{"compound": "Ti6Ge2Sb", "space_group": "P-62m, no. 189", "method": "r2SCAN meta-GGA", "occupation n_3d per Ti atom": 3.0, "occupied Ti 3d band centre relative to EF [eV]": -1.47, "occupation n_4s per Ge atom": 1.4, "occupied Ge 4s band centre relative to EF [eV]": -9.10, "occupation n_4p per Ge atom": 3.3, "occupied Ge 4p band centre relative to EF [eV]": -2.98}
{"compound": "thallium tetrathiophosphate (Tl3PS4)", "space_group": "Pnma, no. 62", "method": "r²SCAN+rVV10", "occupation n_6s per Tl atom": 1.9, "barycentre of the filled part of the Tl 6s band referenced to the valence band edge Ev [eV]": -4.03, "occupation n_6p per Tl atom": 0.9, "occupation n_3p per P atom": 2.8, "occupation n_3p per S atom": 4.5, "barycentre of the filled part of the S 3p band referenced to the valence band edge Ev [eV]": -2.40}
{"compound": "Y2Sc4Ga3N3", "space_group": "C2/c, no. 15", "method": "r2SCAN meta-GGA", "occupation n_4d per Y atom": 1.8, "occupied Y 4d band centre relative to EF [eV]": -2.52, "occupation n_3d per Sc atom": 1.6, "occupied Sc 3d band centre relative to EF [eV]": -2.52, "occupation n_4s per Ga atom": 1.1, "occupied Ga 4s band centre relative to EF [eV]": -6.16}
{"compound": "Cu2Zn5", "space_group": "C2/c, no. 15", "method": "r2SCAN meta-GGA", "occupation n_3d per Cu atom": 9.8, "occupied Cu 3d band centre relative to EF [eV]": -3.43, "occupation n_3d per Zn atom": 10, "occupied Zn 3d band centre relative to EF [eV]": -7.89}
{"compound": "Ti2AuIn", "space_group": "Pmmn", "method": "r2SCAN meta-GGA", "occupation n_3d per Ti atom": 2.9, "occupied Ti 3d band centre relative to EF [eV]": -1.63, "occupation n_5d per Au atom": 9.5, "occupied Au 5d band centre relative to EF [eV]": -5.30, "occupation n_5s per In atom": 1.3, "occupied In 5s band centre relative to EF [eV]": -6.37}
{"compound": "CoCr2Se3S", "space_group": "Cm, no. 8", "method": "r2SCAN meta-GGA", "occupation n_3d per Co atom": 7.5, "barycentre of the filled part of the Co 3d band referenced to the valence band edge Ev [eV]": -2.93, "occupation n_3d per Cr atom": 4.8, "barycentre of the filled part of the Cr 3d band referenced to the valence band edge Ev [eV]": -2.50, "occupation n_4p per Se atom": 4.6, "barycentre of the filled part of the Se 4p band referenced to the valence band edge Ev [eV]": -3.40}
{"compound": "Co2TiGe", "space_group": "Fm-3m, no. 225", "method": "r2SCAN meta-GGA", "occupation n_3d per Co atom": 7.9, "occupied Co 3d band centre relative to EF [eV]": -2.35, "occupation n_3d per Ti atom": 3.0, "occupied Ti 3d band centre relative to EF [eV]": -2.68, "occupation n_4s per Ge atom": 1.4, "occupied Ge 4s band centre relative to EF [eV]": -10.25}
{"compound": "AgAu8Ga2", "space_group": "C2/m, no. 12", "method": "r2SCAN meta-GGA", "occupation n_4p per Ga atom": 2.4, "occupied Ga 4p band centre relative to EF [eV]": -4.43}
{"compound": "C2H8N2S2Zn2", "space_group": "Pbca, no. 61", "method": "r²SCAN+rVV10", "occupation n_2p per C atom": 2.9, "barycentre of the filled part of the C 2p band referenced to the valence band edge Ev [eV]": -6.15, "occupation n_3p per S atom": 5.2, "barycentre of the filled part of the S 3p band referenced to the valence band edge Ev [eV]": -1.65}
{"compound": "Sc4Fe2In5", "space_group": "P2/m, no. 10", "method": "r2SCAN meta-GGA", "occupation n_5p per In atom": 2.3, "occupied In 5p band centre relative to EF [eV]": -2.62}
{"compound": "Fr4ZnSb2", "space_group": "R-3m, no. 166", "method": "r²SCAN+rVV10", "occupation n_3d per Zn atom": 10, "barycentre of the filled part of the Zn 3d band referenced to the valence band edge Ev [eV]": -6.90, "occupation n_5s per Sb atom": 1.8, "barycentre of the filled part of the Sb 5s band referenced to the valence band edge Ev [eV]": -7.94, "occupation n_5p per Sb atom": 4.6, "barycentre of the filled part of the Sb 5p band referenced to the valence band edge Ev [eV]": -0.79}
{"compound": "ScZn11Ga", "space_group": "C2/m, no. 12", "method": "r2SCAN meta-GGA", "occupation n_4p per Ga atom": 3.6, "occupied Ga 4p band centre relative to EF [eV]": -4.40}
{"compound": "MnPd6Au2", "space_group": "P-1, no. 2", "method": "r2SCAN meta-GGA", "occupation n_3d per Mn atom": 5.4, "occupied Mn 3d band centre relative to EF [eV]": -2.93, "occupation n_4d per Pd atom": 9.4, "occupied Pd 4d band centre relative to EF [eV]": -2.24, "occupation n_5d per Au atom": 9.7, "occupied Au 5d band centre relative to EF [eV]": -4.14}
{"compound": "Pd5Cu5Au2", "space_group": "C2/m", "method": "r2SCAN meta-GGA", "occupation n_4d per Pd atom": 9.5, "occupied Pd 4d band centre relative to EF [eV]": -2.47, "occupation n_3d per Cu atom": 9.8, "occupied Cu 3d band centre relative to EF [eV]": -2.22, "occupation n_5d per Au atom": 9.7, "occupied Au 5d band centre relative to EF [eV]": -4.57}
{"compound": "CaIrGaSn", "space_group": "Amm2", "method": "r2SCAN meta-GGA", "occupation n_5s per Sn atom": 1.4, "occupied Sn 5s band centre relative to EF [eV]": -7.68, "occupation n_5p per Sn atom": 2.9, "occupied Sn 5p band centre relative to EF [eV]": -3.22}
{"compound": "Ho5Ni2In4", "space_group": "Pbam, no. 55", "method": "r2SCAN meta-GGA", "occupation n_5p per In atom": 2.3, "occupied In 5p band centre relative to EF [eV]": -2.28}
{"compound": "K5CuAs2", "space_group": "P63/mmc", "method": "r²SCAN+rVV10", "occupation n_4p per As atom": 4.7, "barycentre of the filled part of the As 4p band referenced to the valence band edge Ev [eV]": -1.09}
{"compound": "Ca2MnInO5", "space_group": "P21, no. 4", "method": "r²SCAN+U", "occupation n_2p per O atom": 5.2, "barycentre of the filled part of the O 2p band referenced to the valence band edge Ev [eV]": -2.57}
{"compound": "ScPd4CuGa2", "space_group": "P4/mmm, no. 123", "method": "r2SCAN meta-GGA", "occupation n_3d per Sc atom": 1.7, "occupied Sc 3d band centre relative to EF [eV]": -3.22, "occupation n_4d per Pd atom": 9.3, "occupied Pd 4d band centre relative to EF [eV]": -3.65, "occupation n_3d per Cu atom": 9.8, "occupied Cu 3d band centre relative to EF [eV]": -2.58}
{"compound": "NH4V(NH3)O(PO4)", "space_group": "P21", "method": "r²SCAN+U+rVV10", "occupation n_3d per V atom": 3.0, "barycentre of the filled part of the V 3d band referenced to the valence band edge Ev [eV]": -3.05, "occupation n_3p per P atom": 1.0, "barycentre of the filled part of the P 3p band referenced to the valence band edge Ev [eV]": -6.21, "occupation n_2p per O atom": 5.0, "barycentre of the filled part of the O 2p band referenced to the valence band edge Ev [eV]": -3.85}
{"compound": "Ni3AlB", "space_group": "P63/mmc, no. 194", "method": "r2SCAN meta-GGA", "occupation n_3d per Ni atom": 8.8, "occupied Ni 3d band centre relative to EF [eV]": -2.22, "occupation n_3p per Al atom": 2.4, "occupied Al 3p band centre relative to EF [eV]": -3.85, "occupation n_2p per B atom": 2.7, "occupied B 2p band centre relative to EF [eV]": -5.29}
{"compound": "CsNa2InBr6", "space_group": "R3, no. 146", "method": "r²SCAN+rVV10", "occupation n_5p per Cs atom": 6.0, "barycentre of the filled part of the Cs 5p band referenced to the valence band edge Ev [eV]": -6.48, "occupation n_5s per In atom": 0.9, "barycentre of the filled part of the In 5s band referenced to the valence band edge Ev [eV]": -5.17, "occupation n_5p per In atom": 1.5, "occupation n_4p per Br atom": 5.5}
{"compound": "Ni5InSe8", "space_group": "F-43m", "method": "r2SCAN meta-GGA", "occupation n_3d per Ni atom": 8.6, "occupied Ni 3d band centre relative to EF [eV]": -2.56, "occupation n_5s per In atom": 1.0, "occupied In 5s band centre relative to EF [eV]": -7.07, "occupation n_5p per In atom": 1.7, "occupation n_4p per Se atom": 4.6}
{"compound": "LaPt2Al2", "space_group": "P4/nmm, no. 129", "method": "r2SCAN meta-GGA", "occupation n_3p per Al atom": 2.1, "occupied Al 3p band centre relative to EF [eV]": -3.25}